{"formula": "Al₂ScBN₄", "sg": "No. 156", "xc": "LDA", "remark": "doubtful: it includes the strain energy of another functional's geometry", "energy of formation [eV per atom]": -1.1}
{"formula": "VTaTiSi₆", "sg": "No. 3", "case": "ε_biax = -3% in the (001) plane", "xc": "r²SCAN", "lattice constant a [Å]": 4.522, "lattice constant b [Å]": 6.285, "lattice constant c [Å]": 4.698, "density [g/cm³]": 6.346, "mean distance to the nearest neighbour [Å]": 2.452, "shortest distance from Ta to its first shell of neighbours [Å]": 2.538}